First-principles data

crystal; space group; system; method; remark; surface formation energy with respect to the bulk and H2 molecules [J m-2]
SiGe3; P3m1; (11-20) surface, 8.0 Å film, hydrogen-capped; r2SCAN; doubtful: it includes the strain energy of another functional's geometry; 0.297
SnSi2; I-4m2; (100) surface, 6.1 Å film, hydrogen-capped; r2SCAN; -; 0.212